According to r²SCAN+rVV10, a neutral V_Bi center in Au₂BiY₅ in I4/mcm, tetragonal has a net moment change per monovacancy (ΔM_vac) of 0.00 Bohr magnetons. According to DFT (r2SCAN), a neutral Se vacancy in Sc2Te2Se in P63/mmc has a net moment change per monovacancy (ΔM_vac) of 0.00 Bohr magnetons. According to DFT (r2SCAN), a neutral V_Fe center in FeMnNi₄Rh₂ in P4mm, tetragonal has a net moment change per monovacancy (ΔM_vac) of -2.81 Bohr magnetons. According to DFT (r2SCAN), a neutral V_Al center in Al₂C₃Y₂ in R3̄m, rhombohedral has a net moment change per monovacancy (ΔM_vac) of 0.00 Bohr magnetons.